scalar-relativistic r²SCAN run on two-atom system of uncharged Nb and Pd in free space, unrestricted formalism, lowest electronic state obtained finished: net number of unpaired spins at a separation of 0.3 Å = 1, net number of unpaired spins at a separation of 0.35 Å = 3, net number of unpaired spins at a separation of 0.4 Å = 1, net number of unpaired spins at a separation of 0.5 Å = 5, net number of unpaired spins at a separation of 0.6 Å = 5, net number of unpaired spins at a separation of 0.7 Å = 3